First-principles data

Task: estimate the PET-OMat-S (machine-learned potential) result for Ni₂Cu in C2/c, no. 15.
Answer: V/N 11 Å³ per atom

Task: estimate the PET-OMat-S (machine-learned potential) result for the (110) surface of IrNi4Zn5 in P4/mmm (6.2 Å film).
Answer: surface energy σ 1.5 J m⁻²

Task: estimate the HSE06 result for ordered Hf₀.₅Zr₂.₅C₂ in C2/m, no. 12.
Answer: calculated band gap E_g 0.0 eV

Q: What does rSCAN give for Si5GeC2Sn2 in Cm (remark: doubtful: it includes the strain energy of another functional's geometry)?
A: The formation energy from the elements is 0.2 eV atom⁻¹.

Q: What does r2SCAN+SOC give for the (110) facet of La₄YCu₅ in P4/mmm, no. 123 (thickness t = 5.0 Å) (remark: doubtful: it includes the strain energy of another functional's geometry)?
A: The surface energy σ is 0.9 J m⁻².

Q: What does LDA give for the (110) facet of Pt₂PdCu₃ in P4/mmm, no. 123 (thickness t = 3.9 Å)?
A: The workfunction is 5.5 eV.

Task: estimate the MACE-MPA-0 (machine-learned potential) result for a neutral aluminum interstitial in Ba₃AlSn₂O₉ in P3̄m1, no. 164 (30-atom cell, μ_i = μ_i(pure element)).
Answer: formation energy -3.8 eV

Q: What does PBEsol give for FrPbCO3F in P-6m2?
A: The V/N is 18 Å³ per atom.

Q: What does MACE-MPA-0 (machine-learned potential) give for a neutral oxygen vacancy (site 3 of 3) in K₂BaCuN₆O₁₂ in Fmmm, no. 69 (44-atom cell, μ_i = μ_i(pure element))?
A: The formation energy is 2.2 eV.

Task: estimate the GAM result for a neutral phosphorus vacancy in Ru₃P₂ in P3̄m1, no. 164 (P-rich limit, 30-atom supercell) (remark: doubtful: it includes the strain energy of another functional's geometry).
Answer: formation energy 5.2 eV

Task: estimate the r²SCAN result for cobalt on the iridium site in BaIr₂In₉ in P6/mmm, no. 191 (1/4 substitution).
Answer: near-Fermi-level density of states (DOS, window half-width ≈ 0.4 eV) 0.233 states/eV per atom

Task: estimate the PBEsol result for CaPdO3 in P6322.
Answer: relative permittivity ε_r (electronic contribution, averaged over directions) 5.480 and static refractive index n(0) averaged over directions 2.341

Task: estimate the GAM result for ordered Ta₀.₇₅Nb₀.₂₅Ru₃ in Im3̄m, no. 229.
Answer: calculated band gap E_g 0.0 eV

Task: estimate the r²SCAN result for the (100) facet of CaCo₂BP in I4mm, no. 107 (thickness t = 7.2 Å) (remark: doubtful: it includes the strain energy of another functional's geometry).
Answer: surface energy σ 1.9 J m⁻²

Q: What does HISS give for Li3Hg2In3Se8 in P-4?
A: The V/N is 27 Å³ per atom.

Q: What does PBEsol give for As substituting for Sb in TiPd2Sb in P4/mmm (1 in 8)?
A: The near-Fermi-level density of states (DOS, window half-width ≈ 0.4 eV) is 0.719 states/eV per atom.

Q: What does PBEsol give for arsenic on the selenium site (next to 1 Mn, 1 Nb and 2 V) in NbVMnSe₄ in P1, no. 1 (1/16 substitution)?
A: The ΔE_sub is 1.0 eV.

Task: estimate the LDA result for antimony on the germanium site (site 1 of 2) in ordered Y₄Ge₂.₅Sn₀.₅ in I4̄, no. 82 (1/10 substitution).
Answer: near-Fermi-level density of states (DOS, window half-width ≈ 0.4 eV) 0.556 states/eV per atom

Q: What does PET-MAD-S 1.6 (machine-learned potential) give for ordered AgGaTe₀.₅Se₁.₅ in Fmm2, no. 42?
A: The formation energy from the elements is -0.5 eV atom⁻¹.

Q: What does r²SCAN give for ordered LaIn₀.₅Ga₀.₅ in Fm3̄m, no. 225?
A: The near-Fermi-level density of states (DOS, window half-width ≈ 0.2 eV) is 0.490 states/eV per atom and the ⟨v_F⟩ is 4.209 10⁵ m/s.

Task: estimate the rVV10 result for Hf₂Zr₅MoC₄N₄ in Cm, no. 8 (pair in the far arrangement).
Answer: near-Fermi-level density of states (DOS, window half-width ≈ 0.4 eV) 0.286 states/eV per atom

Task: estimate the SevenNet-0 (machine-learned potential) result for Zr4C2AsSe in P-6m2.
Answer: V/N 17 Å³ per atom

Task: estimate the PBEsol result for a neutral thorium interstitial in Rb₂ThSnS₄ in P2/m, no. 10 (32-atom cell, μ_i = μ_i(pure element)).
Answer: formation energy -0.6 eV

Q: What does HISS give for the (110) facet of NaCdAs in F4̄3m, no. 216 (thickness t = 4.6 Å)?
A: The valence band maximum below the vacuum level is 3.9 eV.